Within r2SCAN+rVV10, a substrate-free HfO<sub>2</sub> film 8 cation layers thick, cut parallel to the (-101) plane of the monoclinic P21/c crystal (HF adsorbed on both faces, 1 per 35 Å² on each) (remark: the same calculation in HSE06 missed its lab check; sensitive to the arrangement of H; the k-mesh can miss a band edge) is found to have an ionisation energy (from the bulk band edge, mean of both faces) of 7.67 eV.
a substrate-free Hf<sub>0.5</sub>Zr<sub>0.5</sub>O<sub>2</sub> film 10 cation layers thick, cut parallel to the (-101) plane of the monoclinic P21/c crystal (plane-by-plane Hf/Zr ordering, uncovered surfaces) was studied in r2SCAN+rVV10 (remark: the same calculation in HSE06 missed its lab check; the k-mesh can miss a band edge), where its ionisation energy (from the bulk band edge, mean of both faces) equals 6.89 eV.